Computed values

Sr5Pd2Ag (Fmmm), neutral Ag-on-Pd antisite, 32-atom cell
functional: GGA-PBEsol
remark: doubtful: it relaxed to a cell whose proportions differ from the given one's by over 8%
mean density of states in a window of roughly ±0.4 eV centred on EF: 0.621 states/eV per atom

A15 Mo3Sn (Pm-3n), La substituting for Mo, 8.33% La
functional: SOGGA11
mean density of states in a window of roughly ±0.4 eV centred on EF: 0.621 states/eV per atom

CaYPd6 (P4/mmm)
functional: GGA-PBEsol
mean density of states in a window of roughly ±0.4 eV centred on EF: 0.775 states/eV per atom

Ag6GaSn (P4/mmm), Cd substituting for Ag (next to 8 Ag and 4 Ga), 1 in 24
functional: GGA-PBEsol
remark: doubtful
mean density of states in a window of roughly ±0.4 eV centred on EF: 0.269 states/eV per atom

CaLaSe2 (P4/mmm)
functional: r2SCAN+SOC
mean density of states in a window of roughly ±0.4 eV centred on EF: 0.358 states/eV per atom

BaNiGa2 (Cmcm), Ag_Ni defect, 1-in-8 replacement
functional: r2SCAN+rVV10
mean density of states in a window of roughly ±0.4 eV centred on EF: 0.529 states/eV per atom

Zr2Pt2SSe7 (P3m1), P substituting for Se (site 3 of 7), 1 in 21
functional: r2SCAN meta-GGA
mean density of states in a window of roughly ±0.4 eV centred on EF: 0.140 states/eV per atom

MgHfNi4 (F-43m)
functional: mBEEF
mean density of states in a window of roughly ±0.4 eV centred on EF: 0.717 states/eV per atom

ScZnVO4 (Imma)
functional: GGA-PBEsol
mean density of states in a window of roughly ±0.4 eV centred on EF: 0.346 states/eV per atom
spin polarization near the Fermi level: 92.92 %
maximum site-projected spin moment: 1.525 μB

BaMgPt2Al (I-4m2), Pd_Pt defect, 1-in-10 replacement
functional: WC
mean density of states in a window of roughly ±0.4 eV centred on EF: 0.443 states/eV per atom

W2MnB2 (P4/mbm), Fe_Mn defect, 1-in-6 replacement
functional: HSE06 hybrid DFT
remark: not the ground state
mean density of states in a window of roughly ±0.4 eV centred on EF: 0.275 states/eV per atom
spin polarization near the Fermi level: 16.23 %
net spin magnetization integrated over the cell: 17.98 μB
maximum site-projected spin moment: 3.362 μB

Ca2Pd3AgSb4 (C222), Zn_Pd defect (5-fold site), 1-in-9 replacement
functional: r2SCAN meta-GGA
mean density of states in a window of roughly ±0.4 eV centred on EF: 0.363 states/eV per atom

Ta4Mo3Ir (Pmmm), neutral Mo vacancy (8-fold site), 32-atom cell
functional: HSE06 hybrid DFT
mean density of states in a window of roughly ±0.4 eV centred on EF: 0.484 states/eV per atom

Ti6ZnTe2 (P-62m)
functional: GGA-PBEsol
mean density of states in a window of roughly ±0.4 eV centred on EF: 0.876 states/eV per atom

Hf5ZrVN7 (R3m), C_N defect (site 5 of 7), with 4.76% carbon
functional: GGA-PBEsol
remark: doubtful
mean density of states in a window of roughly ±0.4 eV centred on EF: 0.367 states/eV per atom
spin polarization near the Fermi level: 4.33 %
net spin magnetization integrated over the cell: 0.400 μB
maximum site-projected spin moment: 0.979 μB

Zr2Pd9Ga (P4/mmm), Hf_Zr defect, 1-in-4 replacement
functional: HSE06 hybrid DFT
mean density of states in a window of roughly ±0.4 eV centred on EF: 0.171 states/eV per atom

CaPd4Al6 (P-6m2), Pd_i^{×} defect, supercell of 33 atoms
functional: vdW-DF-cx
mean density of states in a window of roughly ±0.4 eV centred on EF: 0.328 states/eV per atom

Ba3Sc2BiO9 (P-3m1), C_i^{×} defect, supercell of 30 atoms
functional: GGA-PBEsol
mean density of states in a window of roughly ±0.4 eV centred on EF: 0.000 states/eV per atom

β-Ta2N, Mo_Ta defect, 1-in-18 replacement
functional: GGA-PBEsol
mean density of states in a window of roughly ±0.4 eV centred on EF: 0.406 states/eV per atom

Ti4ZnN3 (P6_3/mmc), C_N defect (site 2 of 2), with 16.7% carbon
functional: r2SCAN meta-GGA
mean density of states in a window of roughly ±0.4 eV centred on EF: 0.475 states/eV per atom

Ta2PtAl3 (P6_3/mmc)
functional: SOGGA
mean density of states in a window of roughly ±0.4 eV centred on EF: 0.384 states/eV per atom

In7As5Sb2 (Immm), V_Sb^{×} defect, supercell of 28 atoms
functional: vdW-DF2
mean density of states in a window of roughly ±0.4 eV centred on EF: 0.465 states/eV per atom

GeSiC (P1), neutral Si-on-Ge antisite (site 1 of 4), 48-atom cell
functional: DFT-LDA
mean density of states in a window of roughly ±0.4 eV centred on EF: 0.133 states/eV per atom

Ta2WCN2 (P3m1)
functional: MN12-L
mean density of states in a window of roughly ±0.4 eV centred on EF: 0.088 states/eV per atom

Pt2CuAl (P4/mmm), Sn substituting for Al, 1 in 8
functional: DFT-LDA
mean density of states in a window of roughly ±0.4 eV centred on EF: 0.216 states/eV per atom

Fe4Pd2Pt3 (Fmm2)
functional: MS1
mean density of states in a window of roughly ±0.4 eV centred on EF: 0.666 states/eV per atom
spin polarization near the Fermi level: -37.24 %

TaMoSe4, Mo_Ta^{×} defect in a sheet, supercell of 36 atoms
functional: r2SCAN meta-GGA
mean density of states in a window of roughly ±0.4 eV centred on EF: 0.445 states/eV per atom

In5BN3P3 (P3m1), Mg_In defect (site 4 of 5), with 20% magnesium
functional: GGA-PBEsol
mean density of states in a window of roughly ±0.4 eV centred on EF: 0.268 states/eV per atom

Cr12Pd3Rh (Fm-3)
functional: MS1
mean density of states in a window of roughly ±0.4 eV centred on EF: 1.276 states/eV per atom
ΔH_mix relative to Cr3Rh (Pm-3n) and Cr3Pd (Pm-3n): 0.825 meV/atom

Pt2NiZn (P4/mmm), H_i^{×} defect, supercell of 32 atoms
functional: MS1
mean density of states in a window of roughly ±0.4 eV centred on EF: 0.537 states/eV per atom
spin polarization near the Fermi level: -34.07 %
net spin magnetization integrated over the cell: 10.13 μB
maximum site-projected spin moment: 0.996 μB

TaNb2W8 (C2/m)
functional: SOGGA
mean density of states in a window of roughly ±0.4 eV centred on EF: 0.438 states/eV per atom

Nb3Si5C8 (P3m1), Ta_Nb defect (site 3 of 3), with 8.33% tantalum
functional: r2SCAN+SOC
mean density of states in a window of roughly ±0.4 eV centred on EF: 0.321 states/eV per atom